DFT results

At the r²SCAN+rVV10 level, rock salt-type Al0.75Sc0.25N:Gd (8.33% of cations) (stress-free, one quasi-random Al32Sc12Gd4N48 cell) (remark: this method missed its lab check) shows a relative energy with respect to the wurtzite phase of 219.8 meV per formula unit.